Calculations on an isolated 1.16 nm thick (100) slab of Ir (Fm-3m, #225) (slab of 6 atomic layers, ordered O adlayer (6.7 atoms/nm²) on the top surface) with RPBE on rescaled r²SCAN geometries yield a Fermi-level DOS normalized per conductor atom of 1.16 states/(eV atom). With RPBE on rescaled r²SCAN geometries, we obtain for a free-standing [0001] nanowire (d = 0.64 nm) of Ru (P6_3/mmc, #194) (10 atoms in one repeat length) a density of states at the Fermi level of 1.31 states/(eV atom). With GGA-PBEsol, we obtain for non-crystalline Mo50Al50 (prepared by the melt-quenching technique) (remark: a learned potential made the glass) a density of states at the Fermi level of 0.58 states/(eV atom). Calculations on randomly distributed O interstitials in TiSi2 (Cmcm, #63) (3.0 for every 100 atomic sites of the perfect crystal) with GGA-PBEsol yield a density of states at the Fermi level of 0.31 states/(eV atom).